Computed values

| Formula | Symmetry | expt. | Method | Result |
|---|---|---|---|---|
| ThAsTe<sub>2</sub> | #63 | - | r2SCAN+rVV10 | calculated density 8.13 g cm⁻³; signed distance to the hull of all other phases (positive above) 116 meV per atom; cohesive energy (E<sub>coh</sub>) 4.58 eV per atom; N(E<sub>F</sub>) 0.29 per eV per atom |
| Sc<sub>3</sub>S<sub>4</sub> | #12 | - | r2SCAN+rVV10 | calculated density 3.14 g cm⁻³; signed distance to the hull of all other phases (positive above) -11 meV per atom; cohesive energy (E<sub>coh</sub>) 5.79 eV per atom; N(E<sub>F</sub>) 0.30 per eV per atom |
| Cs<sub>3</sub>NaZr<sub>2</sub>Te<sub>3</sub>I<sub>6</sub> | #194 | - | r2SCAN+rVV10 | calculated density 4.68 g cm⁻³; cohesive energy (E<sub>coh</sub>) 3.47 eV per atom |
| RbPt<sub>6</sub>Cd<sub>6</sub> | #71 | - | r2SCAN meta-GGA | calculated density 12.79 g cm⁻³; signed distance to the hull of all other phases (positive above) 23 meV per atom; cohesive energy (E<sub>coh</sub>) 3.52 eV per atom; N(E<sub>F</sub>) 0.39 per eV per atom |
| Na<sub>2</sub>MnO<sub>2</sub> | #71 | - | r2SCAN meta-GGA | calculated density 3.42 g cm⁻³; cohesive energy (E<sub>coh</sub>) 3.91 eV per atom |
| Ge<sub>9</sub>O<sub>3</sub>N<sub>10</sub> | #11 | - | r2SCAN meta-GGA | calculated density 4.13 g cm⁻³; signed distance to the hull of all other phases (positive above) 28 meV per atom; cohesive energy (E<sub>coh</sub>) 4.62 eV per atom |
| ordered Mg<sub>0.2</sub>Cd<sub>0.8</sub>Sb<sub>0.3</sub>As<sub>1.7</sub> | #5 | - | r2SCAN+rVV10 | calculated density 5.60 g cm⁻³; signed distance to the hull of all other phases (positive above) 25 meV per atom; cohesive energy (E<sub>coh</sub>) 2.66 eV per atom |
| KNaMgBr<sub>2</sub>Cl<sub>2</sub> | #62 | - | r2SCAN meta-GGA | calculated density 2.32 g cm⁻³; signed distance to the hull of all other phases (positive above) 43 meV per atom; cohesive energy (E<sub>coh</sub>) 3.24 eV per atom |
| CoBe<sub>8</sub>Ga | #160 | - | r2SCAN meta-GGA | calculated density 3.84 g cm⁻³; signed distance to the hull of all other phases (positive above) 91 meV per atom; cohesive energy (E<sub>coh</sub>) 3.82 eV per atom; N(E<sub>F</sub>) 0.25 per eV per atom |
| BiHfVO<sub>6</sub> | #18 | - | r2SCAN meta-GGA | calculated density 7.68 g cm⁻³; signed distance to the hull of all other phases (positive above) 30 meV per atom; cohesive energy (E<sub>coh</sub>) 6.02 eV per atom |
| 2H-GaSb | - | GaSb (sphalerite, F-43m): density = 5.619 g/cm³; GaSb (zincblende, F-43m): cohesive energy = 2.99 eV per atom | r2SCAN+rVV10 | calculated density 5.60 g cm⁻³; signed distance to the hull of all other phases (positive above) 12 meV per atom; cohesive energy (E<sub>coh</sub>) 3.11 eV per atom |
| RuB<sub>2</sub> | #166 | RuB2 (Pmmn): density = 7.567 g/cm³ (X-ray) | optB86b-vdW | calculated density 7.60 g cm⁻³; N(E<sub>F</sub>) 0.537 per eV per atom |
| ordered W<sub>0.75</sub>Mo<sub>0.25</sub>AlB | #25 | - | r2SCAN meta-GGA | calculated density 9.58 g cm⁻³; signed distance to the hull of all other phases (positive above) -1 meV per atom; cohesive energy (E<sub>coh</sub>) 6.09 eV per atom; N(E<sub>F</sub>) 0.19 per eV per atom |
| InSn | #194 | - | r2SCAN meta-GGA | calculated density 7.22 g cm⁻³; signed distance to the hull of all other phases (positive above) 118 meV per atom; cohesive energy (E<sub>coh</sub>) 2.71 eV per atom; N(E<sub>F</sub>) 0.51 per eV per atom |
| Mg<sub>2</sub>AlN<sub>2</sub> | #164 | - | r2SCAN+rVV10 | calculated density 2.86 g cm⁻³; signed distance to the hull of all other phases (positive above) 216 meV per atom; cohesive energy (E<sub>coh</sub>) 4.33 eV per atom; N(E<sub>F</sub>) 0.17 per eV per atom |
| Li<sub>2</sub>MgSc<sub>4</sub>Si<sub>8</sub>O<sub>24</sub> | #12 | - | r2SCAN meta-GGA | calculated density 2.99 g cm⁻³; signed distance to the hull of all other phases (positive above) 33 meV per atom; cohesive energy (E<sub>coh</sub>) 6.43 eV per atom |
| Sr16Al8Ta3Nb5O48 | R-3m | - | HSE06 hybrid DFT | calculated density 6.00 g cm⁻³; signed distance to the hull of all other phases (positive above) 0 meV per atom |
| Pd<sub>5</sub>TlGe | #123 | - | r2SCAN meta-GGA | calculated density 11.67 g cm⁻³; signed distance to the hull of all other phases (positive above) -8 meV per atom; cohesive energy (E<sub>coh</sub>) 4.15 eV per atom; N(E<sub>F</sub>) 0.34 per eV per atom |
| TlPdTe | #62 | - | r2SCAN meta-GGA | calculated density 8.45 g cm⁻³; signed distance to the hull of all other phases (positive above) 71 meV per atom; cohesive energy (E<sub>coh</sub>) 3.12 eV per atom; N(E<sub>F</sub>) 0.35 per eV per atom |
| Al<sub>3</sub>Ti<sub>4</sub>Ta<sub>2</sub>NbO<sub>20</sub> | #8 | - | r2SCAN meta-GGA | calculated density 5.61 g cm⁻³; signed distance to the hull of all other phases (positive above) 30 meV per atom; cohesive energy (E<sub>coh</sub>) 6.82 eV per atom |
| CuMg<sub>9</sub>O<sub>10</sub> | #12 | - | r2SCAN+U | calculated density 3.94 g cm⁻³; signed distance to the hull of all other phases (positive above) 21 meV per atom |
| LaIn<sub>5</sub>I<sub>8</sub> | #82 | - | r2SCAN+rVV10 | calculated density 5.37 g cm⁻³; cohesive energy (E<sub>coh</sub>) 2.92 eV per atom |
| BiO<sub>2</sub> | #136 | - | r2SCAN meta-GGA | calculated density 8.70 g cm⁻³; signed distance to the hull of all other phases (positive above) 96 meV per atom; cohesive energy (E<sub>coh</sub>) 3.66 eV per atom; N(E<sub>F</sub>) 0.35 per eV per atom |
| TaB<sub>12</sub> | #225 | - | r2SCAN meta-GGA | calculated density 5.26 g cm⁻³; signed distance to the hull of all other phases (positive above) 186 meV per atom; cohesive energy (E<sub>coh</sub>) 6.33 eV per atom; N(E<sub>F</sub>) 0.11 per eV per atom |
| LuCu<sub>2</sub>O<sub>4</sub> | #15 | - | r2SCAN+U | calculated density 8.24 g cm⁻³; signed distance to the hull of all other phases (positive above) -34 meV per atom |
| TiTa<sub>7</sub> | #166 | - | GGA-PBEsol | calculated density 15.57 g cm⁻³; signed distance to the hull of all other phases (positive above) 23 meV per atom; N(E<sub>F</sub>) 1.45 per eV per atom |
| ordered NaIn<sub>0.5</sub>Al<sub>0.5</sub>Ge<sub>2</sub> | #9 | - | r2SCAN+rVV10 | calculated density 4.45 g cm⁻³; signed distance to the hull of all other phases (positive above) 38 meV per atom; cohesive energy (E<sub>coh</sub>) 3.25 eV per atom |
| NdB2C | Pmma | - | r2SCAN meta-GGA | calculated density 6.01 g cm⁻³; signed distance to the hull of all other phases (positive above) 70 meV per atom; N(E<sub>F</sub>) 0.24 per eV per atom |
| Y<sub>4</sub>GaS<sub>3</sub> | #221 | - | r2SCAN meta-GGA | calculated density 4.86 g cm⁻³; signed distance to the hull of all other phases (positive above) 8 meV per atom; N(E<sub>F</sub>) 0.26 per eV per atom |
| Cu<sub>2</sub>Ga<sub>3</sub>AsSe<sub>2</sub>S<sub>2</sub> | #119 | - | r2SCAN meta-GGA | calculated density 5.09 g cm⁻³; signed distance to the hull of all other phases (positive above) 23 meV per atom; cohesive energy (E<sub>coh</sub>) 3.60 eV per atom |
| Cs<sub>2</sub>NaErF<sub>6</sub> | #225 | - | r2SCAN meta-GGA | calculated density 5.22 g cm⁻³; signed distance to the hull of all other phases (positive above) -33 meV per atom |
| CsKPdC<sub>2</sub> | #92 | - | r2SCAN meta-GGA | calculated density 3.77 g cm⁻³; signed distance to the hull of all other phases (positive above) 29 meV per atom; cohesive energy (E<sub>coh</sub>) 4.20 eV per atom |